Simulation summary

Zn3AsCl3 in Pm, No. 6 by DFT (PBEsol) => atomic volume 25.0 A^3/atom
TiCo2In in Fm-3m by PBEsol+DMFT => max. long-lived d moment (PM state) 0.470 Bohr magnetons, maximum equal-time d-shell moment 1.595 Bohr magnetons, quasiparticle mass enhancement 1/Z 1.952
Ga4NP2Sb in P-4m2, No. 115 by hybrid DFT (HSE06) => calculated direct band gap 0.429 eV, shear modulus (VRH average) 52.45 GPa, aggregate Young's modulus Y (VRH) 131.8 GPa, elastic constant C11 174.7 GPa, elastic constant C12 39.09 GPa, elastic constant C13 64.06 GPa
Cu2AuIn in P4/mmm by DFT (PBEsol) => atomic volume 15.0 A^3/atom
KBeBr3 in Cmc21, No. 36 by DFT (PBEsol) => atomic volume 30.2 A^3/atom
YSeCl in F-43m, No. 216 by PBEsol+SOC => harmonic mean of the directional hole effective masses 0.584 m_0
ScGe2NbO8 in I-4, No. 82 by hybrid DFT (HSE06) (remark: doubtful) => harmonic mean of the directional hole effective masses 1.533 m_0
RbCu3O2 in P-3m1 by hybrid DFT (HSE06) => calculated bandgap energy 2.78 eV